compound; space group; case; theory; remark; result
Mo3Ta3N4; P4mm, tetragonal; -; DFT-PBE; -; ΔHf -0.72 eV/atom
MoTiTe4; P-6m2, hexagonal; vanadium atom occupying a molybdenum lattice site, substitution level 1/4; DFT (LDA); doubtful: it includes the strain energy of another functional's geometry; energy of substitution -0.11 eV